[HSE06 ΔSCF on r2SCAN geometries] InGaZnO4 in the amorphous phase, In atom (neighbours O at 2.05, 2.06, 2.07 and 2.13 Å; nearest metal Ga at 3.17 Å; 2.19 Å from the defect) at an O vacancy (charge +2; the missing O was bonded to 3 In; nearest metals In at 2.1 Å, In at 2.2 Å, In at 2.4 Å, Ga at 3.2 Å and In at 3.3 Å) (remark: not checked against measurements; a learned potential made the glass; without the cell's charged background, about 0.2 eV higher per unit of positive charge): core-level In 3d binding-energy shift (relative to its element's mean in the defect-free film) = 0.72 eV
[DFT (r2SCAN)] restructured form of amorphous HfO2 with F, recoil ejection of F from the surface, kick along the outward normal to the F atom, which has 2 F-Hf bonds to the surface and lies 1.66 Å below the highest atom, 1.19 nm² cell at 0 K (remark: not checked against measurements; a learned potential made the glass): frozen-atom removal energy (to take neutral F far away with every atom frozen) = 7.53 eV
[ωB97M-V/SMD//B3LYP-D4] BN cluster model B(NH2)2–NHB(NH2)2 undergoing B–N bond cleavage by OH⁻ (aq), 3 further explicit waters, etchant at 1 mol/L, associative path (remark: this method missed its lab check): Gibbs energy barrier at 25 °C (largest rise from the reactants or any minimum reached first) = 97.1 kJ/mol, log10 of the Eyring rate per bond in s⁻¹ (25 °C, 1 mol/L of etchant) = -4.2, log10 of the second-order Eyring rate constant per bond in L mol⁻¹ s⁻¹ (25 °C, dilute limit) = -4.2
[r2SCAN ΔSCF on r2SCAN+rVV10 geometries] TaN(100) (cubic, clean, distorted), surface Ta atom (bonded to 5 N, and to 2 N of the adsorbate; 0.5 Å below the adsorbate-free surface's top heavy atom) beside intact adsorbed N2, coverage 0.65 per nm² (remark: its lab check passed, but had no case like this; the thin slab distorts; the surface is metastable, as it has a lower form; the slab is probably too thin, so it may be 0.4 eV off; its calibration, in a metal, may not carry over): core-level Ta 4f7/2 binding energy (from the Fermi level, calibrated to one measured line) = 24.00 eV
[DFT (r2SCAN)] β-silicon nitride, pair made of a phosphorus-on-silicon substitution and a titanium-on-silicon substitution, in its lowest form at each charge (remark: the supercell may bias an open shell's anisotropy; not checked against measurements): lowest principal value of the elastic dipole (positive if it expands the crystal) (charge 0) = 3.3 eV, middle principal value of the elastic dipole (positive if it expands the crystal) (charge 0) = 9.5 eV, highest principal value of the elastic dipole (positive if it expands the crystal) (charge 0) = 16.0 eV
[HSE06 on r2SCAN geometries] amorphous In-Zn mixed oxide with a molar In-to-Zn ratio of 2:1, In atom (neighbours O at 2.13, 2.17, 2.17 and 2.18 Å; nearest metal Zn at 3.10 Å; 2.05 Å from the defect) with the most spin in its sphere at an O vacancy holding one H (charge 0; as H on metal; the missing O was bonded to 2 In and 1 Zn; nearest metals In at 2.1 Å, In at 2.2 Å, Zn at 2.8 Å, In at 3.5 Å and Zn at 3.7 Å) (remark: not checked against measurements; a learned potential made the glass; it may ionize in a larger cell; this method's Ga and In couplings were 30 to 70% too small in two measured radicals; the isotropic part lacks core polarization; this form is never the stable one in HSE06): isotropic ¹¹⁵In hyperfine coupling = 5174 MHz, principal ¹¹⁵In hyperfine value (smallest in size) = 5080 MHz, principal ¹¹⁵In hyperfine value (middle in size) = 5086 MHz, principal ¹¹⁵In hyperfine value (largest in size) = 5356 MHz
[hybrid DFT (HSE06)] threefold-coordinated Ge with two Si and one Ge neighbours and an unpaired dangling bond, near SiO2 on relaxed Si0.5Ge0.5(001), 0.9 Å into the Si0.5Ge0.5 from interface 1, total charge 0, reaction: Ge-H + H2O → Ge-OH + H2 (remark: one path at one site in one model; not checked against measurements): forward barrier = 2.19 eV, reverse barrier = 0.88 eV, reaction energy (final less initial state) = 1.31 eV
[RPBE//rev-vdW-DF2] the reaction CH3CHCH2* → CH2CHCH2* + H* on Si-terminated PtSi(011) (axes b < a < c) precovered with 12.7 Pt per nm², 1.58 nm² cell (remark: the layer has a lower arrangement that the search missed; the surface itself rearranges; counts from the reactant's rearranged layer; the layer is metastable): energy of the transition state relative to the gas-phase reactant = 0.38 eV
[DFT (r2SCAN)] SnO2:Se (P42/mnm, 1.04% of O sites, [Se] = 5.7×10²⁰ cm⁻³), periodic array of neutral dopants, at the undoped r2SCAN lattice, site symmetry m, no spin-orbit coupling (remark: the same calculation in HSE06 missed its lab check; another form is close in energy, and other methods may prefer it; other states lie between the host-like edges): calculated change in the band gap on doping (between the host-like band edges) = 0.099 eV
[RPBE on rescaled PBEsol geometries] cubic nickel (#225), free-standing 0.87 nm diameter [110] nanowire, 14 atoms per repeat (remark: not checked against measurements): excess energy over the bulk crystal (0 K) = 0.613 eV/atom, excess energy per nominal surface area (0 K) = 1.96 J/m²
[RPBE//rev-vdW-DF2] step Mo((CH3)3CN)2(N(CH3)2)2* ⟶ Mo(CH3C(CH2)(CH3)N)((CH3)3CN)(N(CH3)2)2* + H* over Mo(321) bearing 5.4 × 10¹⁴ CO cm⁻², 1.67 nm² cell (remark: the reactant is unbound in this method, so this means little): activation barrier from the adsorbed reactant = 0.72 eV
[r2SCAN ΔSCF on r2SCAN+rVV10 geometries] bare α-Al2O3 (0001) substrate, C atom (in C2H6ClSi; bonded to 3 H and Si; C-Si 1.83 Å) of reacted SiMe2Cl2 (split into C2H6ClSi (on O) and Cl (on Al)), coverage 0.73 per nm² (remark: not checked against measurements; other products may be lower): core-level C 1s binding-energy shift (relative to C bonded to 3 H and Si in gaseous SiMe2Cl2) = -1.94 eV, initial-state part of the C 1s shift (relative to C bonded to 3 H and Si in gaseous SiMe2Cl2) = -0.99 eV, final-state (screening) part of the C 1s shift (relative to C bonded to 3 H and Si in gaseous SiMe2Cl2) = -0.95 eV
[binary-encounter-Bethe (BEB) theory on G0W0 levels//ωB97X-D3(BJ)] gaseous AlH2Cl, name: chlorodihydridoaluminium (remark: not checked against measurements): total electron-impact ionization cross section at 12 eV = 0.0658 Å², total electron-impact ionization cross section at 15 eV = 1.11 Å², total electron-impact ionization cross section at 20 eV = 3.17 Å², total electron-impact ionization cross section at 30 eV = 5.63 Å², total electron-impact ionization cross section at 50 eV = 7.21 Å², total electron-impact ionization cross section at 70 eV = 7.29 Å²
[rev-vdW-DF2] dimerized Ge(100) slab (2×1 reconstruction, one terminal H per dimer atom), band of the umbrella of CH3 bonded to N (one mode per cell) at the reacting site after the step Ge-H* + Hf(NEtMe)4 → Ge-NEtMe* + HfH(NEtMe)3, 1.3 nm² cell (remark: not checked against measurements; the product may have lower forms): infrared intensity (per cell, field normal to the surface) = 1.0 km/mol
[RPBE//rev-vdW-DF2] the reaction AlH3(N(CH3)3)* → AlH2(N(CH3)3)* + H* on Al/Ru-terminated RuAl(110) (remark: this method puts whole depositions too far uphill): reaction energy (each species adsorbed separately) = -0.31 eV
[one-shot HSE06 on r2SCAN+rVV10 orbitals and geometries] slab model of the antipolar orthorhombic Pbca ZrO2 (001) surface (free-standing, 6 cation layers), indexed on a 10.1 × 5.3 × 5.1 Å cell, with 2 × (O replaced by NH) on each face per 53 Å² cell (remark: not checked against measurements; the bare film is only metastable; sensitive to the arrangement of H): change in ionisation energy from the bare film (from the bulk band edge, mean of both faces) = -0.14 eV